DFT results

| formula | symmetry | method | density [g/cm³] | energy above competing phases [meV/atom] | cohesive energy [eV/atom] | states at Fermi level [per eV per atom] |
|---|---|---|---|---|---|---|
| orthorhombic Y₃Pd | #62 | DFT-r2SCAN | 5.48 | -12 | 4.61 | 0.94 |